First-principles data

We ran PET-OMat-S (machine-learned potential) on Ag4In4Se5S3 (space group P1) (-1% biaxial strain in the (001) plane) and found that its average volume per atom is 27 Å³ per atom.

We ran HSE06 hybrid DFT on CoGe<sub>2</sub> (space group P4<sub>2</sub>/mnm) (+3% biaxial strain parallel to (001), zero out-of-plane strain) and found that its D(E) averaged from about 0.2 eV below to about 0.2 eV above E<sub>F</sub> is 0.310 states/eV per atom, its elastic strain energy is 25.25 meV per atom and its average in-plane stress (tensile positive) is 7.758 GPa.

We ran TM on Ba<sub>2</sub>Cu<sub>6</sub>In (space group P-3m1) and found that its E<sub>f</sub> is 0.1 eV per atom.

When Sc<sub>3</sub>RuIr<sub>2</sub>In<sub>3</sub> (space group P-62m) is calculated with PET-OMAD-S (machine-learned potential) (remark: without LO-TO splitting), the maximum zone-center phonon frequency (no LO-TO splitting) is 244 1/cm.

When IrPd<sub>2</sub>Ge<sub>4</sub> (space group P-1) (-2% axial strain in the [001] direction) is calculated with DFT (PBEsol) (remark: doubtful: it relaxed to a cell whose proportions differ from the given one's by over 8%), the D(E) averaged from about 0.2 eV below to about 0.2 eV above E<sub>F</sub> is 0.324 states/eV per atom, the elastic strain energy is 3.793 meV per atom and the σ<sub>uniaxial</sub> (tensile > 0) is -3.376 GPa.

When C<sub>2</sub>H<sub>4</sub>Sb<sub>4</sub> (space group Cc) is calculated with HSE06+D3, the density is 4.208 g/cm^3, the nearest-neighbor distance averaged over all atoms is 1.662 Å, the lattice constant a is 6.881 Å, the unit cell dimension b is 16.19 Å, the c is 7.436 Å and the conventional unit cell angle β is 101.0 deg.

When Ag<sub>2</sub>PdHg<sub>2</sub>Cl<sub>8</sub> (space group C2/m) is calculated with DFT-LDA (remark: doubtful: it includes the strain energy of another functional's geometry), the E<sub>f</sub> is -0.7 eV per atom.

When Mn<sub>4</sub>NiAl<sub>5</sub> (space group P4/mmm) is calculated with DFT (PBEsol), the reflectivity R(λ = 589 nm) is 50.08 %, the refractive index at 589 nm is 2.437, the 589 nm extinction coefficient is 2.777, the refractive index at 193 nm is 2.022 and the 193 nm extinction coefficient is 2.500.

When Sn4SbAs2 (space group Fmm2) is calculated with HSE12s, the D(E) averaged from about 0.4 eV below to about 0.4 eV above E<sub>F</sub> is 0.290 states/eV per atom.

When SnGe<sub>3</sub>S<sub>4</sub> (space group R-3m) is calculated with r2SCAN meta-GGA, the average volume per atom is 21 Å³ per atom.

When Zn<sub>8</sub>S<sub>6</sub>TeSe (space group Pm) is calculated with DFT (PBEsol), the average volume per atom is 21 Å³ per atom.

When LaAlO (space group P4/nmm) is calculated with r2SCAN meta-GGA (remark: without LO-TO splitting), the maximum zone-center phonon frequency (no LO-TO splitting) is 453 1/cm.